Simulation summary

Q: What does HSE06 on r²SCAN geometries give for an O atom (bonded to 1 In, 1 Ga and 2 Zn; 3.41 Å from the defect) at an O vacancy (charge 0; the missing O was bonded to 1 Ga and 2 Zn; nearest metals Ga at 1.5 Å, Zn at 1.7 Å, Zn at 2.8 Å, In at 3.1 Å and Ga at 3.6 Å) in underdense amorphous InGaZnO₄ of density 4.75 g/cm³ (remark: such values missed their lab check; a learned potential made the glass)?
A: The C_Q(¹⁷O) is 2.81 MHz.

Q: What does r²SCAN with semicore states give for an O atom (bonded to 4 In at 2.14 to 2.21 Å) in amorphous In-Ga-Zn oxide (In:Ga:Zn = 2:1:1) (defect-free, quenched sample 5) (remark: such values missed their lab check; a learned potential made the glass)?
A: The C_Q(¹⁷O) is 1.72 MHz.

Task: estimate the LAK on r²SCAN geometries result for an O atom (bonded to 2 In and 2 Zn; 3.57 Å from the defect) at interstitial H (charge +1; as a hydroxyl; nearest metals Zn at 2.5 Å, Zn at 2.5 Å, In at 2.6 Å, Zn at 2.7 Å and In at 2.7 Å) in amorphous InGaZnO_x (In/Ga/Zn molar ratio 1/1/4) (remark: such values missed their lab check; a learned potential made the glass; includes a lasting rearrangement of the glass).
Answer: C_Q(¹⁷O) -2.14 MHz

Q: What does r2SCAN give for an O atom (bonded to 1 Ga and 2 Zn; 2.52 Å from the defect) at interstitial H (charge -1; as H on metal; nearest metals Zn at 1.6 Å, Zn at 1.7 Å, Ga at 2.3 Å, Zn at 2.9 Å and Zn at 3.0 Å) in amorphous InGaZnO_x (In/Ga/Zn molar ratio 1/3/6) (remark: such values missed their lab check; a learned potential made the glass; usually not the lowest form at this charge)?
A: The C_Q(¹⁷O) is 5.06 MHz and the ηQ is 0.86.

Q: What does HSE06 on r²SCAN geometries give for an O atom (of a hydroxyl; neighbours In at 2.18 Å (which has 6 O), In at 2.23 Å (6 O), In at 2.30 Å (5 O); H at 0.994 Å; 0.99 Å from the defect) at interstitial H (charge -1; as a hydroxyl; nearest metals In at 2.7 Å, In at 2.7 Å, In at 2.7 Å, In at 2.8 Å and In at 2.9 Å) in amorphous In-Ga oxide (In:Ga = 3:1) (remark: such values missed their lab check; a learned potential made the glass; it may ionize in a larger cell; metals trap two of the electrons, and in HSE06 such forms are almost never as stable as charge +1)?
A: The C_Q(¹⁷O) is -4.17 MHz and the ηQ is 0.32.

Q: What does r2SCAN give for an O atom (bonded to 3 In and 1 Zn at 1.95 to 2.26 Å) in amorphous InGaZnO_x (In/Ga/Zn molar ratio 3/1/2) (pristine, quenched model 2) (remark: such values missed their lab check; a learned potential made the glass)?
A: The C_Q(¹⁷O) is 2.74 MHz and the ηQ is 0.43.

Q: What does r2SCAN give for an O atom (bonded to 3 In and 1 Zn; 3.37 Å from the defect) at an O vacancy (charge 0; the missing O was bonded to 3 In and 1 Zn; nearest metals In at 1.7 Å, In at 2.1 Å, Zn at 2.4 Å, In at 2.7 Å and Zn at 3.1 Å) in amorphous InGaZnO_x (In/Ga/Zn molar ratio 4/2/3) (remark: such values missed their lab check; a learned potential made the glass; it may ionize in a larger cell)?
A: The C_Q(¹⁷O) is 2.73 MHz and the ηQ is 0.63.